Bi₂Cl₈Hg₃S₂ (C2/m); r²SCAN+rVV10; net spin moment: 0.0 μ_B/atom